cubic NbTl3Se4 in I-43m by r2SCAN with spin-orbit coupling => Rashba coefficient of the valence edge in r2SCAN 0.37 eV Å, valley splitting of the valence edge in r2SCAN 0.000 meV
InTe in R3m by r2SCAN with spin-orbit coupling => Rashba coefficient of the valence edge in r2SCAN 0.15 eV Å, valley splitting of the valence edge in r2SCAN 0.000 meV